Simulation summary

compound, system, functional, remark, ⁷¹Ga NMR quadrupolar coupling parameter C_Q [MHz], EFG asymmetry parameter η
amorphous InGaZnO4 with a low mass density of 5.53 g cm⁻³, "Ga atom (bonded to 4 O; 2.87 Å from the defect) at interstitial H (charge +1; as a hydroxyl; nearest metals Zn at 2.5 Å, In at 2.6 Å, In at 2.6 Å, In at 2.7 Å and Ga at 2.9 Å)", DFT (r2SCAN), such values missed their lab check; a learned potential made the glass, 15.2, 0.65